First-principles data

Na3Pd (I4/mmm)
functional: DFT-LDA
electronic density of states near the Fermi level (within about 0.2 eV): 0.358 states/eV per atom
average vF: 6.506 10⁵ m/s

monoclinic TaCoRh (C2/m), -1.5% biaxial strain in the (001) plane, other dimensions held
functional: GGA-PBEsol
electronic density of states near the Fermi level (within about 0.2 eV): 0.736 states/eV per atom
E_strained − E_unstrained: 12.35 meV/atom
mean in-plane stress (negative in compression): -10.14 GPa

V2MoCr (F-43m), -1.5% biaxial strain in the (001) plane
functional: HSE
electronic density of states near the Fermi level (within about 0.2 eV): 0.678 states/eV per atom
average vF: 6.139 10⁵ m/s
E_strained − E_unstrained: 6.454 meV/atom
mean in-plane stress (negative in compression): -5.909 GPa

Heusler LuCu2In (Fm-3m)
functional: HSE
electronic density of states near the Fermi level (within about 0.2 eV): 0.259 states/eV per atom
average vF: 8.823 10⁵ m/s